DFT results

Lu₂Sc₂Si₃ (No. 187), external pressure of 4 GPa by WC -> electronic DOS in a window of about ±0.2 eV centered on the Fermi energy 0.641 states/eV per atom
Hf₂TiS₃Se₃, 2D sheet by PBE -> IP 5.63 eV
LiVO₂ (No. 166), uniaxially strained by -1% along [0001] by PET-OMAD-S (machine-learned potential) -> atomic volume 8.1 Å^3/atom
SnPbI₄ (No. 10) by rev-vdW-DF2 -> electron band mass 0.31 mₑ